First-principles data

crystal & symmetry & theory & remark & result \\
\hline
NaCaSbO4 & P4122 & r2SCAN meta-GGA & - & STH binding energy 0.94 eV; STH level depth 2.26 eV \\
Zn7Ge(SH)12Cl4 & C2 & r2SCAN meta-GGA & - & STH binding energy 0.86 eV; STH level depth 2.20 eV \\
Rb3SiH3S2 & I4cm & r2SCAN meta-GGA & - & STH binding energy 0.61 eV; STH level depth 1.49 eV \\
RbAlO2 & I-42d & r2SCAN meta-GGA & - & STH binding energy 0.55 eV; STH level depth 1.51 eV \\
Rb2HfSi3O9 & P63/m & r2SCAN meta-GGA & - & STH binding energy 0.85 eV; STH level depth 2.27 eV \\
CsGa3F8 & P4/nmm & r²SCAN+rVV10 & - & STH binding energy 1.59 eV; STH level depth 3.05 eV \\
BeGa2O4 & R-3 & r2SCAN meta-GGA & - & STH binding energy 0.77 eV; STH level depth 1.94 eV \\
Cu2AlBS4 & I-4 & r2SCAN meta-GGA & no self-trapped carrier was found & STH binding energy 0.00 eV \\
K3(SH)2(SeH) & P-1 & r2SCAN meta-GGA & - & STH binding energy 0.50 eV; STH level depth 2.16 eV \\
orthorhombic Ba2SiO4 & - & r2SCAN meta-GGA & - & STH binding energy 0.72 eV; STH level depth 1.94 eV \\
SrSiF6 & R-3 & r2SCAN meta-GGA & - & STH binding energy 1.47 eV; STH level depth 4.18 eV; activation energy for hole hopping 0.15 eV \\
RbNaIn2F6 & Pc & r²SCAN+rVV10 & - & STH binding energy 1.55 eV; STH level depth 3.23 eV \\
BaHI & P4/nmm & r²SCAN+rVV10 & - & STH binding energy 0.30 eV; STH level depth 2.81 eV \\
AlF3 & Fd-3m & r2SCAN meta-GGA & - & STH binding energy 1.92 eV; STH level depth 4.63 eV \\
Rb2NaGaF6 & Fm-3m & r2SCAN meta-GGA & - & STH binding energy 1.54 eV; STH level depth 4.20 eV \\
InAs3O9 & Cc & r2SCAN meta-GGA & - & STH binding energy 0.92 eV; STH level depth 2.21 eV \\
CaO & P63/mmc & r2SCAN meta-GGA & - & STH binding energy 0.13 eV; STH level depth 0.85 eV \\
Li2GaBS4 & I-4 & r2SCAN meta-GGA & - & STH binding energy 0.11 eV; STH level depth 0.93 eV \\
Li7MgSi8O7N9 & P1 & r²SCAN+rVV10 & - & STH binding energy 1.08 eV; STH level depth 2.14 eV \\
BeB2O4 & R-3 & r2SCAN meta-GGA & - & STH binding energy 0.93 eV; STH level depth 2.39 eV \\
SiAs2O5 & Cmc21 & r²SCAN+rVV10 & - & STH binding energy 0.53 eV; STH level depth 1.72 eV \\
Zn7Ge(SH)16 & C2 & r2SCAN meta-GGA & - & STH binding energy 0.81 eV; STH level depth 1.81 eV \\
LiCuP2O6 & C2/c & r2SCAN meta-GGA & - & STH binding energy 1.22 eV; STH level depth 2.21 eV \\
Na3BO3 & P63/m & r2SCAN meta-GGA & - & STH binding energy 0.92 eV; STH level depth 2.10 eV \\